Calculated properties

CF2C(O)O* dissociation to CFC(O)O* + F* at the (100) surface of iridium
functional: harmonic transition-state theory on rev-vdW-DF2
remark: this method missed its lab check on barriers
log10 k_f(200 °C) in s⁻¹: 7.2
log10 k_f(300 °C) in s⁻¹: 8.3
log10 k_f(400 °C) in s⁻¹: 9.2
log10 of the site-normalized backward rate constant in s⁻¹ at unit coverages, 300 °C: 2.4

the reaction (CH3)2NNH2* → N(CH3)2* + NH2* on Rh(111) precovered with 6.0 Cl per nm², 1.01 nm² cell
functional: harmonic transition-state theory on r2SCAN+rVV10//rev-vdW-DF2
remark: the same calculation in rev-vdW-DF2 missed its lab check on clean surfaces' barriers; the layer rearranges into a higher form than its reference, and a lower one may exist; the slab's lower magnetic state isn't used; may be too fast, as any rise to the separated fragments isn't counted
log10 k_f(200 °C) in s⁻¹: 5.4
log10 k_f(300 °C) in s⁻¹: 7.0
log10 k_f(400 °C) in s⁻¹: 8.0

decomposition of surface-bound MoO2Br2 to surface-bound MoO2Br and Br on Mo(110) with 3.6 coadsorbed C2H5 per nm², A = 1.12 nm²
functional: harmonic transition-state theory on optB88-vdW//rev-vdW-DF2
remark: the same calculation in rev-vdW-DF2 missed its lab check on clean surfaces' barriers; the layer rearranges into a higher form than its reference, and a lower one may exist; the saddle has no imaginary mode on a rigid slab; may be too fast, as any rise to the separated fragments isn't counted
log10 k_f(200 °C) in s⁻¹: 8.5
log10 k_f(300 °C) in s⁻¹: 9.2
log10 k_f(400 °C) in s⁻¹: 9.8

the reaction CH3OH* → CH3O* + H* on Ru(0001) precovered with 1.3 cod per nm², 1.59 nm² cell, cod: 1,5-cyclooctadiene
functional: harmonic transition-state theory on RPBE//rev-vdW-DF2
log10 k_f(200 °C) in s⁻¹: 7.0
log10 k_f(300 °C) in s⁻¹: 8.0
log10 k_f(400 °C) in s⁻¹: 8.7
log10 of the site-normalized backward rate constant in s⁻¹ at unit coverages, 300 °C: 4.5